## amorphous TiO2 surface with an OH density of 4.1 nm⁻², reaction OH* + BuPO3H2 → O2P(OH)Bu* + H2O (BuPO3H2 = butylphosphonic acid), 1.46 nm² cell
r2SCAN+rVV10 results
remark: one patch of a glass that a learned potential made; other bonds change too; the path is probably at a poor site
product-state length of the newly formed Ti–O bond: 2.01 Å

## TiN(111) with a full monolayer of O at the next-layer N lattice sites and 1/3 ML H bonded to O, reaction OH* + AcOH → OAc* + H2O (AcOH = acetic acid), 0.93 nm² cell
r2SCAN+rVV10 results
product-state length of the newly formed Ti–O bond: 2.18 Å

## amorphous Ta2O5 surface with an OH density of 4.7 nm⁻², reaction O-H* + Ti(NMe2)4 → O-Ti(NMe2)3* + HNMe2 (first ligand exchange), 1.27 nm² cell
r2SCAN+rVV10 results
remark: one patch of a glass that a learned potential made
bond distance of the new Ti-O bond in the product state: 1.92 Å